Calculated properties

a (10-10)-oriented alpha-UO3 surface (space group P-3m1) (film 19.5 angstroms in thickness) was studied in DFT (PBEsol), where its ionization energy equals 7.39 eV.
a (001)-oriented BiGaO3 surface (space group P2_1/c) (film 11.3 angstroms in thickness) was studied in DFT (PBEsol), where its ionization energy equals 5.81 eV.
A neutral S-on-Se antisite in a sheet of Hf3S3Se2Te (36-atom supercell) was studied in HSE06 hybrid DFT (remark: doubtful), where its ionization energy equals 6.08 eV.
The (110) surface of MgY2Te4 (space group C2/m) (12.2 Å film) was studied in r2SCAN meta-GGA, where its ionization energy equals 5.47 eV.
a (010)-oriented LiVF6 surface (space group C2/m) (film 10.8 angstroms in thickness) was studied in HISS, where its ionization energy equals 12.08 eV.
A 2D sheet of Sn4SSe7 (space group Cm) (1 layer thick) was studied in r2SCAN-L (remark: doubtful), where its ionization energy equals 6.12 eV.
Within HSE12s, a (111)-oriented ThS2 surface (space group Fm-3m) (film 11.4 angstroms in thickness) is found to have an ionization energy of 6.83 eV.
Within HSE06 hybrid DFT, a (001)-oriented wolframite-type FeWO4 surface (film 9.8 angstroms in thickness) is found to have an ionization energy of 6.89 eV.
Within HSE06 hybrid DFT, the (100) surface of In5GaAs2Sb4 (space group C2) (20.1 Å film) is found to have an ionization energy of 4.85 eV.
The (001) surface of Li9BiSb2 (space group Immm) (13.9 Å film) was studied in WC, where its ionization energy equals 3.61 eV.
a (010)-oriented Cu3O2F2 surface (space group P2_1/c) (film 6.0 angstroms in thickness) was studied in r2SCAN meta-GGA, where its ionization energy equals 5.93 eV.
a (10-10)-oriented CsNiI3 surface (space group P6_3/mmc) (film 6.8 angstroms in thickness) was studied in LDA+U+SOC (remark: not the ground state), where its ionization energy equals 4.99 eV.
a (110)-oriented CdCN2 surface (space group I-42d) (film 6.9 angstroms in thickness) was studied in HSE06 hybrid DFT, where its ionization energy equals 6.74 eV.
A 2D sheet of Ge2O3 was studied in optB88-vdW, where its ionization energy equals 6.09 eV.
A film, in (001) orientation, of MgZnO2 (roughly 12 Å in thickness, corresponding to a {110} face of the cubic parent) was studied in DFT (PBEsol), where its ionization energy equals 5.85 eV.
The (010) surface of AlNbO4 (space group C2/c) (15.1 Å film) was studied in r2SCAN+rVV10, where its ionization energy equals 7.28 eV.
Within MS2, a (11-20)-oriented CsBr surface (space group P6_3/mmc) (film 12.4 angstroms in thickness) is found to have an ionization energy of 5.22 eV. Experimentally, CsBr (Pm-3m) has an ionisation energy of 7.29 eV (photoelectric threshold).
Within r2SCAN meta-GGA, a (100)-oriented Cd4ZnS5 surface (space group Imm2) (film 4.0 angstroms in thickness) is found to have an ionization energy of 6.25 eV.
Within DFT (PBEsol), a (001)-oriented GaTaO4 surface (space group C2/m) (film 19.1 angstroms in thickness) is found to have an ionization energy of 6.97 eV.
A film, in (0001) orientation, of Ge3N4 (ca. 8 Å thick, outermost nitrogen exchanged for arsenic) was studied in HSE06 hybrid DFT, where its ionization energy equals 6.34 eV.
Within HSE06+D3, a 2D sheet of SrI2 (space group R-3m) (3 monolayers) is found to have an ionization energy of 7.35 eV.
The (001) surface of MgSnGe2O6 (space group C2/c) (8.0 Å film) was studied in HSE06 hybrid DFT, where its ionization energy equals 6.91 eV.
Within DFT (PBEsol), a (110)-oriented KHgTlTe surface (space group F-43m) (film 8.5 angstroms in thickness) (remark: doubtful: the cells may differ in a second way, such as a distortion that only some of them made, so their differences needn't come from the stated change) is found to have an ionization energy of 3.95 eV.
The (10-10) surface of Tl2MnSnCl6 (space group R-3) (8.6 Å film) was studied in r2SCAN meta-GGA (remark: not the ground state), where its ionization energy equals 6.00 eV.